First-principles data

crystal, case, method, remark, result
polar orthorhombic (Pca21) HfO2 with Si on 6.25% of the cation sites, "clamped to the polar phase's (001) plane at -2% biaxial strain, in its own lowest orientation, one quasi-random Hf30Si2O64 cell", r²SCAN+rVV10, -, effective coordination number (ECN) of Si 5.0; average length of bonds to Si 1.777 angstrom; effective coordination number (ECN) of Hf 6.6; average length of bonds to Hf 2.110 angstrom; effective coordination number (ECN) of O 3.1; average length of bonds to O 2.070 angstrom
Σ9 (114)[1-10] symmetric tilt grain boundary in L12 Al3Sc, -, r2SCAN, not checked against measurements, grain-boundary energy γGB 0.886 J m⁻²; interfacial excess volume per unit area 0.43 angstrom